At the r²SCAN+rVV10 level, Na4CP2O7·2H2O (P-4, No. 81) shows a number of 1s electrons per hydrogen atom in filled states of 0.4, an occupied H 1s band center relative to the valence band maximum of -7.91 eV, a number of 2p electrons per carbon atom in filled states of 2.6, an occupied C 2p band center relative to the valence band maximum of -5.85 eV, a number of 3p electrons per phosphorus atom in filled states of 1.4 and an occupied P 3p band center relative to the valence band maximum of -5.86 eV.